DFT results

Calculations on one He atom in amorphous SiO2 of ordinary density, built by bond switching (at one cell's bottleneck, in a ring of 8 Si and 8 O atoms, centred 2.12 Å from the nearest atom of the undisturbed glass, closest contact He to O 2.34 Å, at the transition state) with r²SCAN+rVV10 (remark: the glass is a bond-switching model) yield a harmonic wavenumber of the guest with the glass held still (highest mode) of 430 cm-1 and a harmonic wavenumber of the guest with the glass held still (2nd highest mode) of 140 cm-1.